First-principles data

rev-vdW-DF2 run on bond scission of adsorbed CHNC(CH3)NC that gives CNC(CH3)NC* and H* on ruthenium (0001) finished: length of the breaking C-H bond in the transition state = 1.50 Å, modulus of the imaginary harmonic frequency of the transition structure on a rigid slab = 703 cm-1, total net Bader charge of the adsorbed species in the TS geometry = -1.05 e, ZPE correction to E_a,fwd = -0.14 eV